When BaNb2O3(PO4)2 (R-3c) is calculated with r²SCAN, the distance to the convex hull is 0.0 meV per atom, the E_coh per atom is 6.17 eV atom⁻¹ and the density is 4.22 g cm⁻³.